DFT results

## F adatom on H-terminated Si(111) (one H per top-layer Si atom), areal density of adsorbates: 0.87 nm⁻²
r2SCAN+rVV10 results
remark: a bond of the surface opens
surface deformation energy: 1.85 eV
interaction energy of the strained adsorbate and surface in the distortion/interaction analysis: -5.19 eV
change in nonlocal dispersion energy on adsorption: -0.06 eV
change in zero-point energy upon adsorption: 0.06 eV
highest adsorbate harmonic frequency: 771 1/cm